Simulation summary

hydroxylated wurtzite ZnO(10-10), with 3.0 terminal OH, 3.0 bridging OH and 3.0 H2O per nm², reaction O-H* + MoO2Cl2 → O-MoO2Cl* + HCl (first ligand exchange), slab area 1.34 nm² per cell | r2SCAN+rVV10 (remark: other bonds change too) | length of the new molybdenum–oxygen bond in the reaction product: 1.78 Å